rev-vdW-DF2 run on surface-bound AlH₂ on aluminum-terminated θ-CuAl₂(001) finished: adsorbate net charge from Bader charge analysis = -0.66 e, ΔWF on adsorption, 1.46 nm² per adsorbate = 0.08 eV, ω_max of the adsorbate (harmonic) = 1197 cm⁻¹
r2SCAN+rVV10 run on AlMe2Cl adsorbed on hydroxylated bixbyite In2O3(111), with 3.4 bridging OH per nm², coverage 0.56 per nm², intact (remark: at best metastable, as a reacted form is lower in r2SCAN+rVV10) finished: Q_Bader(adsorbate), net = 0.09 e, adsorption-induced vacuum level shift = 0.44 eV
rev-vdW-DF2 run on BO adsorbed on Si-terminated Mo3Si(110) finished: adsorbate net charge from Bader charge analysis = -1.03 e, ΔWF on adsorption, 1.35 nm² per adsorbate = 0.19 eV, ω_max of the adsorbate (harmonic) = 1213 cm⁻¹
rev-vdW-DF2 run on SiCl₂CH₃ on Si-terminated NbSi₂(10-12) finished: adsorbate net charge from Bader charge analysis = -0.23 e, ΔWF on adsorption, 1.53 nm² per adsorbate = -0.20 eV, ω_max of the adsorbate (harmonic) = 3028 cm⁻¹
rev-vdW-DF2 run on Ti(CH3)Cp2 adsorbed on Si-terminated C54-TiSi2(111) (remark: some starts fell apart, so it may be short-lived) finished: adsorbate net charge from Bader charge analysis = 0.31 e, ΔWF on adsorption, 1.82 nm² per adsorbate = -0.67 eV, ω_max of the adsorbate (harmonic) = 3159 cm⁻¹
r2SCAN+rVV10 run on hexafluorobutadiene adsorbed on AlN(0001), with NH2 on three in four of the top Al atoms and NH3 on the rest, molecular adsorbate, areal density 1.00 nm⁻² (remark: the slab has an unscreened polarization field; at best metastable, as a reacted form is lower in r2SCAN+rVV10) finished: Q_Bader(adsorbate), net = -0.04 e, adsorption-induced vacuum level shift = 0.06 eV
r2SCAN+rVV10 run on SnI₄ on hydroxylated α-Al₂O₃(0001) with 15.3 bridging OH per nm², molecular adsorbate, areal density 0.73 nm⁻² finished: Q_Bader(adsorbate), net = 0.06 e, adsorption-induced vacuum level shift = 0.00 eV
r2SCAN+rVV10 run on adsorbed Co(CO)₃(NO) on clean NiAl(110), molecular adsorbate, areal density 1.08 nm⁻² finished: Q_Bader(adsorbate), net = -1.98 e, adsorbate-induced work function change = 0.41 eV
rev-vdW-DF2 run on Hf(HI)N* on Hf/N-terminated HfN(100) (remark: the program warned about an electronic state; some starts fell apart, so it may be short-lived) finished: adsorbate net charge from Bader charge analysis = -0.57 e, ΔWF on adsorption, 1.03 nm² per adsorbate = 0.91 eV, ω_max of the adsorbate (harmonic) = 1247 cm⁻¹
rev-vdW-DF2 run on cyclo-CH(O)CHCHCHCHCH_ads at the Ru(0001) surface finished: adsorbate net charge from Bader charge analysis = -0.79 e, ΔWF on adsorption, 1.02 nm² per adsorbate = -0.76 eV, ω_max of the adsorbate (harmonic) = 3058 cm⁻¹
r2SCAN+rVV10 run on Hf(MeCp)2Me(OMe) adsorbed on bare α-MoO3(010), molecular adsorbate, areal density 0.77 nm⁻² (remark: electrons probably enter the slab's conduction band, so it's sensitive to the cell and method; at best metastable, as a reacted form is lower in r2SCAN+rVV10) finished: Q_Bader(adsorbate), net = 1.54 e, adsorption-induced vacuum level shift = -2.75 eV
rev-vdW-DF2 run on RhCl3 adsorbed on Si-terminated MnP-type RhSi(011) (axes b < a < c) precovered with 3.8 N(CH3)2 per nm², 1.58 nm² cell (remark: the layer rearranges into a higher form than its reference, and a lower one may exist; an adsorbed state may be short-lived; it may split as it lands) finished: adsorbate net charge from Bader charge analysis = -1.41 e, change in work function due to adsorption = 0.69 eV, ω_max of the adsorbate (harmonic) = 317 cm⁻¹